{"compound": "La2ScAgO", "space_group": "P4/mmm", "method": "r²SCAN", "intraband plasma frequency [eV]": 3.55, "√⟨v_F²⟩ [×10⁵ m/s]": 3.56, "interconnect figure of merit ρλ [×10⁻¹⁶ Ω m²]": 15.3, "ħω_p,min [eV]": 3.00, "largest principal value of ω_p [eV]": 3.79, "product of resistivity and electron mean free path along the most favourable axis [×10⁻¹⁶ Ω m²]": 13.2}
{"compound": "PdAg4Au4", "space_group": "I4/mmm", "method": "r²SCAN", "reflectivity at 450 nm [%]": 51, "reflectivity at 550 nm [%]": 64, "reflectivity at 633 nm [%]": 73, "reflectivity at 650 nm [%]": 75}
{"compound": "Mg2RhGa", "space_group": "P63/mmc", "method": "r²SCAN", "atomic volume [Å³/atom]": 17}
{"compound": "Sc4BiSb2", "space_group": "I-42d", "method": "r²SCAN", "DOS(E_F) (with SOC) [per eV per atom]": 0.35}
{"compound": "Ti5WGa4", "space_group": "P4/mmm", "method": "r²SCAN", "Im ε_inter at ħω = 0.5 eV": 35, "Im ε_inter at ħω = 0.75 eV": 40, "Im ε_inter at ħω = 1 eV": 39, "Im ε_inter at ħω = 1.25 eV": 33, "Im ε_inter at ħω = 1.5 eV": 34, "Im ε_inter at ħω = 2 eV": 25}
{"compound": "triclinic silver dimolybdate", "method": "r2SCAN shifted to the HSE06 gap", "direct absorption onset at α = 1 μm⁻¹ [eV]": 2.83, "theoretical absorption onset energy minus bandgap [eV]": 0.06, "direct absorption onset at α = 10 μm⁻¹ [eV]": 3.06, "direct-transition absorption coefficient α(589 nm) [per μm]": 0.00, "ideal solar conversion efficiency of a 0.5 micron thick PV cell without phonon-assisted absorption [%]": 6.4}
{"compound": "Zr2VN2", "space_group": "C2/m", "method": "r²SCAN", "elastic stiffness constant C46 [GPa]": -6.3}
{"compound": "Ba2Cu2P2Te2O13", "space_group": "C2/c", "method": "r2SCAN+U", "principal EFG component V_zz at the Ba site [×10²¹ V/m²]": -8.87, "η of the EFG at Ba": 0.36, "magnitude of C_Q(Ba) [MHz]": 50.6, "Ba NQR frequency ν_NQR (highest line) [MHz]": 25.8, "principal EFG component V_zz at the P site [×10²¹ V/m²]": -2.13, "η of the EFG at P": 0.24}
{"compound": "NaCa2PuF8", "space_group": "I4/mmm", "method": "r2SCAN shifted to the HSE06 gap", "long-wavelength index of refraction": 1.48, "clamped-ion dielectric permittivity ε(∞)": 2.20, "refractive index at 589 nm": 1.49, "long-wavelength birefringence": 0.012, "double refraction for 589 nm light": 0.012, "Abbe coefficient": 82}
{"compound": "Sc3Ru3AlGe2", "space_group": "P-62m", "method": "r²SCAN", "intraband plasma frequency [eV]": 3.01, "√⟨v_F²⟩ [×10⁵ m/s]": 3.83, "interconnect figure of merit ρλ [×10⁻¹⁶ Ω m²]": 21.9, "ħω_p,min [eV]": 1.15, "largest principal value of ω_p [eV]": 4.95, "product of resistivity and electron mean free path along the most favourable axis [×10⁻¹⁶ Ω m²]": 8.44}
{"compound": "Li2CaGeBr6", "space_group": "C2/c", "method": "HSE06", "theoretical E_g (direct) [eV]": 4.46, "theoretical band gap including spin-orbit coupling [eV]": 4.41}
{"compound": "VCuSi2", "space_group": "P4/nmm", "method": "r²SCAN", "reflectivity at 450 nm [%]": 51, "reflectivity at 550 nm [%]": 53, "reflectivity at 633 nm [%]": 55, "reflectivity at 650 nm [%]": 55}